1. InMgPd₄ (Cmmm): DFT (r2SCAN) V_zz at the Mg nucleus -0.19 ×10²¹ V/m², magnesium electric field gradient (EFG) asymmetry parameter 0.27, Mg quadrupolar coupling magnitude 0.933 MHz, highest-frequency Mg NQR line 0.276 MHz, V_zz at the In nucleus -0.58 ×10²¹ V/m², indium electric field gradient (EFG) asymmetry parameter 0.53
2. GeMg₂Rh₄Zr (P4/mmm): DFT (r2SCAN) V_zz at the Ge nucleus -0.01 ×10²¹ V/m²